* Ta6CrOsRu4 [Immm, orthorhombic]: PET-OMAD-S (machine-learned potential) cell volume per atom 15.3 Å3/atom
* Ta2W2S7Te [P3m1, trigonal]: rev-vdW-DF2 cell volume per atom 19.5 Å3/atom